At the ωB97M-V//ωB97X-D3(BJ) level, the gas-phase dissociative electron attachment e⁻ + ZnMe2(NH3) → ZnMe(NH3) + CH3⁻ (remark: not checked against measurements) shows a 0 K thermochemical limit for the reaction of 3.16 eV.
At the CCSD(T)//ωB97X-D3(BJ) level, the gas-phase dissociative electron attachment e⁻ + VBr2 → VBr⁻ + Br (remark: not checked against measurements; a ground state's spin is unsure) shows a 0 K thermochemical limit for the reaction of 2.96 eV.
According to ωB97M-V//ωB97X-D3(BJ), the gas-phase electron-impact dissociative ionization C₂F₅CH₂OH + e⁻ → F⁺ + CF₃CFCH₂OH + 2e⁻ (parent molecule: 2,2,3,3,3-pentafluoro-1-propanol) has a 0 K thermochemical limit for the reaction of 22.50 eV.
At the CCSD(T)//ωB97X-D3(BJ) level, the gas-phase dissociative ionization e⁻ + AlCl2(SMe) → AlCl(SMe)⁺ + Cl + 2 e⁻ (remark: not checked against measurements) shows a 0 K thermochemical limit for the reaction of 12.26 eV.
At the r²SCAN-D4//ωB97X-D3(BJ) level, the gas-phase dissociative ionization e⁻ + Fe(CO)4(CNMe) → Fe(CO)3(CNMe)⁺ + CO + 2 e⁻ (CNMe: methyl isocyanide) (remark: the double hybrid and the other functionals disagree; a ground state's spin is unsure) shows a 0 K thermochemical limit for the reaction of 8.70 eV.
At the B2GP-PLYP-D3(BJ)//ωB97X-D3(BJ) level, the gas-phase ion-pair formation e⁻ + Sn(O2CH)2 → Sn(O2CH)⁺ + O2CH⁻ + e⁻ (remark: not checked against measurements) shows a 0 K thermochemical limit for the reaction of 7.66 eV.
At the ωB97M-V//ωB97X-D3(BJ) level, the gas-phase dissociative ionization e⁻ + Ni(OH)(Me-amd) → Ni(Me-amd)⁺ + OH + 2 e⁻ (Me-amd: N,N'-dimethylacetamidinato) (remark: not checked against measurements) shows a 0 K thermochemical limit for the reaction of 10.28 eV.
According to PBE0-D3(BJ)//ωB97X-D3(BJ), the gas-phase dissociative ionization e⁻ + WF5(NEtMe) → WF4(NEtMe) + F⁺ + 2 e⁻ (remark: not checked against measurements) has a 0 K thermochemical limit for the reaction of 21.83 eV.
According to CCSD(T)//ωB97X-D3(BJ), the gas-phase dissociative ionization e⁻ + MnOCl → MnCl + O⁺ + 2 e⁻ (remark: not checked against measurements) has a 0 K thermochemical limit for the reaction of 17.46 eV.
According to PBE0-D3(BJ)//ωB97X-D3(BJ), the gas-phase dissociative ionization e⁻ + MoOCl(NEtMe) → MoCl(NEtMe)⁺ (rearranged) + O + 2 e⁻ (remark: not checked against measurements; a ground state's spin is unsure) has a 0 K thermochemical limit for the reaction of 12.97 eV.
At the ωB97M-V//ωB97X-D3(BJ) level, the gas-phase ion-pair formation e⁻ + HfF3(NMe2) → HfF3⁺ + NMe2⁻ + e⁻ (remark: not checked against measurements) shows a 0 K thermochemical limit for the reaction of 11.65 eV.
At the CCSD(T)//ωB97X-D3(BJ) level, the gas-phase dissociative ionization e⁻ + HfCl(NMe2) → HfCl + NMe2⁺ + 2 e⁻ (remark: not checked against measurements; the spin-orbit correction may lower a closed shell slightly too much; a ground state's spin is unsure; the ion is taken intact, though it has a lower isomer) shows a 0 K thermochemical limit for the reaction of 13.12 eV.
At the ωB97M-V//ωB97X-D3(BJ) level, the gas-phase dissociative ionization e⁻ + ZrH2Cl → ZrHCl + H⁺ + 2 e⁻ (remark: not checked against measurements; a structure keeps a stray imaginary mode) shows a 0 K thermochemical limit for the reaction of 16.59 eV.
According to ωB97M-V//ωB97X-D3(BJ), the gas-phase dissociative ionization e⁻ + PH2(OEt) → PH(OEt) + H⁺ + 2 e⁻ (remark: not checked against measurements) has a 0 K thermochemical limit for the reaction of 16.77 eV.
According to B2GP-PLYP-D3(BJ)//ωB97X-D3(BJ), the gas-phase dissociative electron attachment e⁻ + GeMeBr3 → GeMeBr2 + Br⁻ (remark: not checked against measurements) has a 0 K thermochemical limit for the reaction of 0.12 eV.
At the B2GP-PLYP-D3(BJ)//ωB97X-D3(BJ) level, the gas-phase dissociative electron attachment e⁻ + HfCpBr3 → HfBr3 + Cp⁻ (remark: not checked against measurements) shows a 0 K thermochemical limit for the reaction of 2.91 eV.
At the ωB97M-V//ωB97X-D3(BJ) level, the gas-phase dissociative electron attachment e⁻ + GeHBr2 → GeHBr + Br⁻ (remark: not checked against measurements) shows a 0 K thermochemical limit for the reaction of -1.33 eV.
According to ωB97M-V//ωB97X-D3(BJ), the gas-phase dissociative electron attachment e⁻ + PhCOOH → C7H5O2⁻ (SMILES [O]C(=O)c1ccccc1) + H (parent molecule: benzoic acid) (remark: not checked against measurements) has a 0 K thermochemical limit for the reaction of 1.11 eV.
According to CCSD(T)//ωB97X-D3(BJ), the gas-phase dissociative electron attachment e⁻ + InMe(NMe3) → In(NMe3)⁻ + CH3 (remark: not checked against measurements) has a 0 K thermochemical limit for the reaction of 2.25 eV.
At the r²SCAN-D4//ωB97X-D3(BJ) level, the gas-phase dissociative electron attachment e⁻ + AlH3(SMe2) → AlH2(SMe2)⁻ + H (remark: not checked against measurements) shows a 0 K thermochemical limit for the reaction of 2.98 eV.
According to PBE0-D3(BJ)//ωB97X-D3(BJ), the gas-phase dissociative ionization e⁻ + MoCpCl(CO)3 → MoCp(CO)3 + Cl⁺ + 2 e⁻ (remark: not checked against measurements) has a 0 K thermochemical limit for the reaction of 16.05 eV.
According to CCSD(T)//ωB97X-D3(BJ), the gas-phase electron-impact dissociative ionization SbO₂Cl + e⁻ → Cl⁺ + SbO₂ + 2e⁻ (remark: not checked against measurements) has a 0 K thermochemical limit for the reaction of 15.58 eV.
At the B2GP-PLYP-D3(BJ)//ωB97X-D3(BJ) level, the gas-phase dissociative ionization e⁻ + Zr(NMe2)4 → Zr(NMe2)3 + NMe2⁺ + 2 e⁻ (remark: not checked against measurements; a ground state's spin is unsure; the ion is taken intact, though it has a lower isomer) shows a 0 K thermochemical limit for the reaction of 12.68 eV.
At the B2GP-PLYP-D3(BJ)//ωB97X-D3(BJ) level, the gas-phase dissociative ionization e⁻ + InMe3(OMe2) → InMe3⁺ + Me2O + 2 e⁻ (remark: not checked against measurements) shows a 0 K thermochemical limit for the reaction of 8.51 eV.
At the ωB97M-V//ωB97X-D3(BJ) level, the gas-phase ion-pair formation e⁻ + HfCl2(NMe2) → HfCl(NMe2)⁺ + Cl⁻ + e⁻ (remark: not checked against measurements) shows a 0 K thermochemical limit for the reaction of 8.22 eV.
According to ωB97M-V//ωB97X-D3(BJ), the gas-phase ion-pair formation e⁻ + Si(CH2SiMe3)F3 → Si(CH2SiMe3)F2⁺ (rearranged) + F⁻ + e⁻ (remark: not checked against measurements) has a 0 K thermochemical limit for the reaction of 9.11 eV.
According to ωB97M-V//ωB97X-D3(BJ), the gas-phase ion-pair formation e⁻ + HfH(NMe2)3 → Hf(NMe2)3⁺ + H⁻ + e⁻ (remark: not checked against measurements) has a 0 K thermochemical limit for the reaction of 8.10 eV.
According to B2GP-PLYP-D3(BJ)//ωB97X-D3(BJ), the gas-phase dissociative electron attachment e⁻ + RuCpH(CO)2 → RuH(CO)2⁻ + Cp (remark: not checked against measurements) has a 0 K thermochemical limit for the reaction of 2.80 eV.
At the ωB97M-V//ωB97X-D3(BJ) level, the gas-phase dissociative electron attachment e⁻ + RhCp(CO)(NCMe) → RhCp(NCMe)⁻ + CO (NCMe: acetonitrile) (remark: not checked against measurements; spin-contaminated) shows a 0 K thermochemical limit for the reaction of 1.66 eV.
According to ωB97M-V//ωB97X-D3(BJ), the gas-phase dissociative ionization e⁻ + WHCl → WCl + H⁺ + 2 e⁻ (remark: not checked against measurements) has a 0 K thermochemical limit for the reaction of 16.48 eV.
At the r²SCAN-D4//ωB97X-D3(BJ) level, the gas-phase dissociative ionization e⁻ + NbOCl3 → NbCl3⁺ + O + 2 e⁻ (remark: not checked against measurements) shows a 0 K thermochemical limit for the reaction of 15.53 eV.
According to B2GP-PLYP-D3(BJ)//ωB97X-D3(BJ), the gas-phase dissociative ionization e⁻ + MoCl2(NMe2) → MoCl2⁺ + NMe2 + 2 e⁻ (remark: not checked against measurements) has a 0 K thermochemical limit for the reaction of 12.11 eV.